First-principles data

- hexagonal BN(0001)/tetragonal Bi2O2Te(101) interface, lattice match 3: r2SCAN+rVV10 W_sep 0.335 J/m2, minimum atom–atom distance between film and substrate 3.25 angstrom, potential step due to the interface dipole -0.258 eV